First-principles data

amorphous SiO2 with 2.1 OSiMe3 and 2.1 OH per nm², etch step (*O)3Si(OH) + HF(g) + NH3(g) → (*O)3SiF + H2O(g) + NH3(g) (HF replacing OH, with NH3 as the proton's relay), at the Si that starts bonded to O at 1.60, O at 1.61, O at 1.62 and O at 1.65 Å, whose 1.62 Å bond breaks, 1.45 nm² cell
functional: HSE06-D3(BJ)//r2SCAN+rVV10
remark: one patch of a glass that a learned potential made; one site of one small amorphous model
computed E_g of the thin slab before reaction, surface states included: 6.50 eV
E_HOMO (slab, before reaction, vs. vacuum): -7.68 eV
position of the slab's lowest empty level prior to reaction, with the vacuum level set to zero: -1.18 eV
computed electronic band gap of the thin slab model at the end of the step, including surface states, with any evolved gas removed: 6.45 eV
vacuum-referenced energy of the slab's highest occupied state after reaction and desorption of any volatile product: -7.50 eV
position of the slab's lowest empty electronic level after the step and loss of any gaseous product (vacuum level set to zero): -1.04 eV

Si(100)-(2×1), with one H on each dimer atom, etch step (*Si)2(*SiH)SiBr + Br2(g) → (*Si)(*SiH)SiBr2 + *SiBr (Br2 breaking the Si-Si back bond), 1.18 nm² cell
functional: HSE06-D3(BJ)//r2SCAN+rVV10
remark: its k-points omit Γ, so the gap may be too wide
computed E_g of the thin slab before reaction, surface states included: 2.10 eV
E_HOMO (slab, before reaction, vs. vacuum): -5.72 eV
position of the slab's lowest empty level prior to reaction, with the vacuum level set to zero: -3.61 eV
computed electronic band gap of the thin slab model at the end of the step, including surface states, with any evolved gas removed: 2.16 eV
vacuum-referenced energy of the slab's highest occupied state after reaction and desorption of any volatile product: -5.89 eV
position of the slab's lowest empty electronic level after the step and loss of any gaseous product (vacuum level set to zero): -3.72 eV

Cl/Ge(100)-(2×1) with Cl-Ge-Ge-Cl dimers, etch step (*Ge)GeCl3 + HF(g) → *GeH + GeCl3F(g) (HF breaking the last Ge-Ge back bond; once the site has reacted with 2 Cl2), 1.28 nm² surface cell
functional: HSE06-D3(BJ)//r2SCAN+rVV10
remark: includes the strain of a crowded layer; its k-points omit Γ, so the gap may be too wide
computed E_g of the thin slab before reaction, surface states included: 1.69 eV
E_HOMO (slab, before reaction, vs. vacuum): -6.86 eV
position of the slab's lowest empty level prior to reaction, with the vacuum level set to zero: -5.17 eV